DFT results

Formula & Case & Functional & Remark & Reaction energy ΔE$_r$ per molecule inserted into the monolayer (from 3.93 to 4.49 molecules/nm², negative if downhill) [eV] & Reaction energy ΔE$_r$ per molecule inserted into the monolayer (from 4.49 to 5.24 molecules/nm², negative if downhill) [eV] \\
\hline
bare Ir(111) & ordered monolayer of the carboxylic acid C12H22O2 (R-COOH → RCOO* + ½ H2, R = undec-10-enyl) & optB88-vdW on rev-vdW-DF2 geometries & not checked against measurements; a thicker slab probably binds a little more strongly; a small difference, which magnifies errors & -2.3 & -1.7 \\